Simulation summary

ωB97X-D3(BJ) run on gaseous Cu(acac)(thf), name: (acetylacetonato)(tetrahydrofuran)copper finished: center-to-ligand d_min(Cu–O) = 1.906 angstrom, longest Cu–O distance from the central atom to a ligand = 2.088 angstrom, narrowest O–Cu–O angle = 98 deg, largest O–Cu–O bond angle = 160 deg